Computed values

Q: What does r2SCAN+U give for Ca2NiSbO6 [#11]?
A: The plasma frequency is 0.22 eV, the rms Fermi velocity is 0.88 ×10⁵ m/s, the lowest plasma frequency is 0.18 eV, the highest plasma frequency is 0.25 eV, the resistivity times mean free path along best axis is 878 ×10⁻¹⁶ Ω m² and the spin polarisation of current is 100 %.

Q: What does r²SCAN give for ScNiAl4 [#51]?
A: The plasma frequency is 3.29 eV, the rms Fermi velocity is 3.41 ×10⁵ m/s, the resistivity times mean free path is 17.5 ×10⁻¹⁶ Ω m², the lowest plasma frequency is 2.97 eV, the highest plasma frequency is 3.51 eV and the resistivity times mean free path along best axis is 15.2 ×10⁻¹⁶ Ω m².

Task: estimate the r²SCAN result for Au5Zn2Al [#55].
Answer: plasma frequency 7.50 eV, rms Fermi velocity 12.0 ×10⁵ m/s, resistivity times mean free path 10.8 ×10⁻¹⁶ Ω m², lowest plasma frequency 7.23 eV, highest plasma frequency 7.82 eV and resistivity times mean free path along best axis 10.1 ×10⁻¹⁶ Ω m²

Q: What does r²SCAN give for Sc3FeGa3Sn2 [#189]?
A: The plasma frequency is 1.07 eV, the rms Fermi velocity is 2.75 ×10⁵ m/s, the resistivity times mean free path is 132 ×10⁻¹⁶ Ω m², the lowest plasma frequency is 1.05 eV, the highest plasma frequency is 1.08 eV and the resistivity times mean free path along best axis is 129 ×10⁻¹⁶ Ω m².

Q: What does r²SCAN give for Zr3C2 [#164]?
A: The plasma frequency is 3.05 eV, the rms Fermi velocity is 3.96 ×10⁵ m/s, the resistivity times mean free path is 22.7 ×10⁻¹⁶ Ω m², the lowest plasma frequency is 2.25 eV, the highest plasma frequency is 3.38 eV and the resistivity times mean free path along best axis is 18.8 ×10⁻¹⁶ Ω m².

Task: estimate the r²SCAN result for BaCuZnP2 [C2/m].
Answer: plasma frequency 2.56 eV, rms Fermi velocity 4.27 ×10⁵ m/s, resistivity times mean free path 34.4 ×10⁻¹⁶ Ω m², lowest plasma frequency 0.95 eV, highest plasma frequency 3.15 eV and resistivity times mean free path along best axis 22.6 ×10⁻¹⁶ Ω m²

Task: estimate the r²SCAN result for BaPd2In5 [Immm].
Answer: plasma frequency 4.53 eV, rms Fermi velocity 8.09 ×10⁵ m/s, resistivity times mean free path 20.8 ×10⁻¹⁶ Ω m², lowest plasma frequency 3.86 eV, highest plasma frequency 5.14 eV and resistivity times mean free path along best axis 16.5 ×10⁻¹⁶ Ω m²

Q: What does r²SCAN give for PdPt3Zn4 [#139]?
A: The plasma frequency is 7.15 eV, the rms Fermi velocity is 12.0 ×10⁵ m/s, the resistivity times mean free path is 11.8 ×10⁻¹⁶ Ω m², the lowest plasma frequency is 6.20 eV, the highest plasma frequency is 8.75 eV and the resistivity times mean free path along best axis is 8.00 ×10⁻¹⁶ Ω m².

Task: estimate the r²SCAN result for PdAuAl4 [#123].
Answer: plasma frequency 7.65 eV, rms Fermi velocity 11.1 ×10⁵ m/s, resistivity times mean free path 9.64 ×10⁻¹⁶ Ω m², lowest plasma frequency 7.25 eV, highest plasma frequency 7.85 eV and resistivity times mean free path along best axis 9.12 ×10⁻¹⁶ Ω m²

Task: estimate the r²SCAN result for Sc2ZrOs3Si3 [#38].
Answer: plasma frequency 3.02 eV, rms Fermi velocity 4.68 ×10⁵ m/s, resistivity times mean free path 26.6 ×10⁻¹⁶ Ω m², lowest plasma frequency 1.61 eV, highest plasma frequency 4.62 eV and resistivity times mean free path along best axis 11.5 ×10⁻¹⁶ Ω m²

Task: estimate the r²SCAN result for Cr2MnGeN [#25].
Answer: plasma frequency 2.26 eV, rms Fermi velocity 2.42 ×10⁵ m/s, resistivity times mean free path 26.5 ×10⁻¹⁶ Ω m², lowest plasma frequency 1.95 eV, highest plasma frequency 2.42 eV and resistivity times mean free path along best axis 24.8 ×10⁻¹⁶ Ω m²

Task: estimate the r²SCAN result for Y2Au3Si2 [C2/m].
Answer: plasma frequency 3.41 eV, rms Fermi velocity 5.52 ×10⁵ m/s, resistivity times mean free path 23.9 ×10⁻¹⁶ Ω m², lowest plasma frequency 2.33 eV, highest plasma frequency 4.01 eV and resistivity times mean free path along best axis 17.1 ×10⁻¹⁶ Ω m²